| Crystal | Case | Method | Remark | Result |
|---|---|---|---|---|
| reaction in which peracetic acid oxidizes the Si–Ge bond of the SiGe model cluster SiF$_3$–Ge(GeH$_3$)$_3$ in water | 3 additional explicit water molecules, 1 M etchant, stepwise oxidation, alternative to the lowest pathway found | PBE0-D3(BJ)/SMD//B3LYP-D4 | this method missed its lab check; ωB97M-V's barriers for Ge and SiGe are far above those from measured etch rates | largest free energy barrier at 25 °C measured from the reactants or any preceding minimum 41.1 kJ/mol |
| attack by H$_2$O$_2$, with retention of its O–O bond, that ruptures the Ti–O bond of a Ti(OH)$_3$-OTi(OH)$_3$ cluster representing TiO$_2$ in aqueous medium | 1 M etchant, 3 extra explicit solvent waters, competing path to the lowest found, bond from metal to incoming group forms first | ωB97M-V/SMD//B3LYP-D4 | this method missed its lab check; the metal has fewer neighbors than in many solids, so may react far more easily than its film; the metal may hold too few waters; ωB97M-V's barriers on metals are below measured ones; forms with a further bridge, which can be much lower, were left out | largest free energy barrier at 25 °C measured from the reactants or any preceding minimum 50.7 kJ/mol |
| Al–N bond scission in AlCl2(H2O)-NH2, a molecular model of AlN, via acidic hydrolysis with H3O⁺ in water | hydrolytic pathway, 1 M etchant, 3 added explicit waters | PBE0-D3(BJ)/SMD//B3LYP-D4 | this method missed its lab check; the metal has fewer neighbors than in many solids, so may react far more easily than its film; the metal may hold too few waters; ωB97M-V's barriers on metals are below measured ones | largest free energy barrier at 25 °C measured from the reactants or any preceding minimum 57.5 kJ/mol; log₁₀(k$_{TST}$/s⁻¹) per bond (25 °C, [etchant] = 1 M) 2.7 |
| hydrolysis of the Si–N bond in the silicon nitride cluster model Si(NH$_2$)$_2$(OH)-NHSiH$_3$ by water in aqueous solution | associative path, 1 extra explicit water, pure water | PBE0-D3(BJ)/SMD//B3LYP-D4 | this method missed its lab check; ωB97M-V's Si-N barriers are far below those from measured etch rates | largest free energy barrier at 25 °C measured from the reactants or any preceding minimum 66.8 kJ/mol; log10(k$_{Eyring}$/s⁻¹) per bond at 25 °C in pure water 1.1 |
| the aqueous oxidation of the Si-Si bond of SiH(SiH3)2-SiH3 (a cluster model of silicon) by H2O2 | no further explicit waters, etchant at 1 mol/L, one-step oxidation | r²SCAN-D4/SMD//B3LYP-D4 | this method missed its lab check; another saddle is lower in this method | largest free energy barrier at 25 °C measured from the reactants or any preceding minimum 153.3 kJ/mol; log₁₀(k$_{TST}$/s⁻¹) per bond (25 °C, [etchant] = 1 M) -14.1 |
| aqueous cleavage of the Si-O bond of Si(C(CH3)3)(CH3)2-OSiH3 (a cluster model of a silylated oxide or low-k film) by H3PO4 | 3 additional explicit water molecules, 1 M etchant, direct pathway without adduct formation | r²SCAN-D4/SMD//B3LYP-D4 | this method missed its lab check | largest free energy barrier at 25 °C measured from the reactants or any preceding minimum 132.3 kJ/mol; log₁₀(k$_{TST}$/s⁻¹) per bond (25 °C, [etchant] = 1 M) -10.4 |
| oxidation by aqueous HO$_2$⁻ of the Si–H bond in silicon modeled as a Si(SiH$_3$)$_3$–H cluster | 6 additional explicit water molecules, 1 M etchant, stepwise oxidation, alternative to the lowest pathway found | ωB97M-V/C-PCM//B3LYP-D4 | this method missed its lab check; probably too high, as this functional overestimates saddles with a long O-O bond | largest free energy barrier at 25 °C measured from the reactants or any preceding minimum 96.7 kJ/mol |
| aqueous cleavage of the Si-As bond of SiF3-AsH2 (a cluster model of arsenic-doped silicon) by water | associative pathway in pure water, 3 extra explicit H2O | r²SCAN-D4/SMD//B3LYP-D4 | this method missed its lab check | largest free energy barrier at 25 °C measured from the reactants or any preceding minimum 36.6 kJ/mol; log10(k$_{Eyring}$/s⁻¹) per bond at 25 °C in pure water 6.4 |
| the aqueous oxidation of the Si-Si bond of Si(OH)-Si at a corner of a ten-atom cage cut from silicon and capped with H, as on a (111) face (a cluster model of silicon) by H2O2 with NH3 | 3 further explicit waters, etchant at 1 mol/L, its parts already together, multistep oxidation | r²SCAN-D4/SMD//B3LYP-D4 | this method missed its lab check; rough, as its top isn't a saddle | largest free energy barrier at 25 °C measured from the reactants or any preceding minimum 67.8 kJ/mol; log10 of the Eyring rate constant per bond (s⁻¹) at 25 °C and 1 M preassociated etchant 0.9 |
| aqueous reaction of the F⁻ ion with BF$_2$-OSi(OH)$_3$ (a cluster representing borosilicate glass) that breaks the B-O bond | 3 extra explicit H2O, [etchant] = 1 M, associative pathway | ωB97M-V/C-PCM//B3LYP-D4 | this method missed its lab check; the vibrations don't confirm a saddle | Gibbs free energy barrier at 25 °C (largest rise from the reactants or any preceding minimum, including off-path minima) 95.8 kJ/mol; log₁₀(k$_{TST}$/s⁻¹) per bond (25 °C, [etchant] = 1 M) -4.0 |
| the aqueous cleavage of the Si-N bond of SiF3-NHCH3 (a cluster model of SiCN) by H3PO4 | 3 further explicit waters, etchant at 1 mol/L, associative path | ωB97M-V/SMD//B3LYP-D4 | this method missed its lab check; ωB97M-V's Si-N barriers are far below those from measured etch rates | largest free energy barrier at 25 °C measured from the reactants or any preceding minimum 64.4 kJ/mol; log₁₀(k$_{TST}$/s⁻¹) per bond (25 °C, [etchant] = 1 M) 1.5 |
| aqueous-phase oxidation of GeH$_2$(OH)-SiH$_3$ (a cluster representing SiGe) at the Ge-Si bond by the ClO⁻ ion | extra explicit H2O: 3, etchant: 1 mol/L, reaction type: multistep oxidation | DLPNO-CCSD(T)/CBS//B3LYP-D4 plus ωB97M-V/SMD solvation | this method missed its lab check; only the oxidant's O transfer was searched, and its Cl transfer may be much faster; ωB97M-V's barriers for Ge and SiGe are far above those from measured etch rates | largest free energy barrier at 25 °C measured from the reactants or any preceding minimum 51.9 kJ/mol; log₁₀(k$_{TST}$/s⁻¹) per bond (25 °C, [etchant] = 1 M) 3.7 |